1. TiSiGe (Fdd2): DFT-PBEsol V/N 15 A^3/atom